Computed values

a-HfO2 (6.7 OH/nm²), reaction [CH3S]* + HfCl4 → Cl* + [CH3S]HfCl3 at a full inhibitor layer of methanethiol (bound by MeSH + OH* → CH3S* + H2O; 3.3 per nm²), less one molecule per cell,, 10 Pa gas pressure, 1.19 nm² cell by transition-state theory on optB88-vdW//r2SCAN+rVV10 (remark: not checked against measurements; in the adsorbed product the ligand only bridges to the surface; one patch of a glass that a learned potential made; with estimated vibrations) → Arrhenius activation energy of desorption of the gaseous product (250 °C) 1.55 eV, log10 of the rate constant of desorption of the gaseous product in s⁻¹ (250 °C) 4.2
a-SiO2 (4.1 OH/nm²), reaction O-H* + Mo(MeCp)(CO)2(NO) → O-Mo(CO)2(NO)* + MeCpH (Mo(MeCp)(CO)2(NO) = dicarbonyl(methylcyclopentadienyl)(nitrosyl)molybdenum) at a full inhibitor layer of bis(dimethylamino)dimethylsilane (bound by SiMe2(NMe2)2 + H* → SiC4H12N* + C2H7N; 2.1 per nm²), 10 Pa gas pressure, 1.45 nm² cell by transition-state theory on ωB97M-V//r2SCAN+rVV10 (remark: not checked against measurements; one patch of a glass that a learned potential made; the slab has a lower form; with estimated vibrations) → Arrhenius activation energy of desorption of the gaseous product (250 °C) 0.65 eV, log10 of the rate constant of desorption of the gaseous product in s⁻¹ (250 °C) 11.3